{"compound": "silicon–nitrogen bond rupture in a cluster model of polysilazane or hydrogen-rich nitride, SiH(NH2)2-NHSiH3, through acid hydrolysis with the H3O⁺ ion in aqueous media", "system": "3 additional explicit H₂O, etchant at 1 mol L⁻¹, associative reaction path", "method": "DLPNO-CCSD(T)/CBS//B3LYP-D4 plus ωB97M-V/SMD solvation", "remark": "this method missed its lab check", "Gibbs free energy change from the separated reactants to the fourth intermediate (an adduct) at 25 °C [kJ/mol]": -32.9, "Gibbs free energy change from the isolated reactants to the fifth transition state, which involves 3 hydrogen transfers, at 25 °C [kJ/mol]": -3.2, "Gibbs energy change from the separated reactants to the fifth intermediate (adduct) at 25 °C [kJ/mol]": -83.5, "free-energy change at 25 °C on going from the separated reactants to the sixth transition state (cleavage of the Si-N bond) [kJ/mol]": -67.0, "Gibbs energy ΔG of the post-reactive complex relative to the reactants at infinite separation (25 °C) [kJ/mol]": -109.1}
{"compound": "Si–O bond-breaking step in the wet etching of SiO2 (modeled by the SiF3-OSi(OH)3 cluster) by aqueous HF with H3PO4", "system": "with 3 extra water molecules treated explicitly, 1 mol L⁻¹ preassembled etchant, via an associative pathway", "method": "ωB97M-V/C-PCM//B3LYP-D4", "remark": "this method missed its lab check", "Gibbs free energy change from the separated reactants to the fourth intermediate (an adduct) at 25 °C [kJ/mol]": 37.0, "Gibbs energy at 25 °C of the fifth transition state, in which the silicon–oxygen bond breaks, measured from the separate reactants [kJ/mol]": 40.1, "Gibbs energy ΔG of the post-reactive complex relative to the reactants at infinite separation (25 °C) [kJ/mol]": 26.2}
{"compound": "attack of H3PO4 on Si(OH)3-OSn(OH)3 (a cluster representing tin silicate) that breaks the Si–O bond in water", "system": "3 additional explicit H₂O, etchant at 1 mol L⁻¹, associative reaction path", "method": "ωB97M-V/C-PCM//B3LYP-D4", "remark": "this method missed its lab check; includes the metal's uptake of water; the metal may hold too few waters; forms with a further bridge, which can be much lower, were left out", "Gibbs free energy change from the separated reactants to the fourth intermediate (an adduct) at 25 °C [kJ/mol]": 9.8, "Gibbs energy ΔG of the post-reactive complex relative to the reactants at infinite separation (25 °C) [kJ/mol]": -37.3}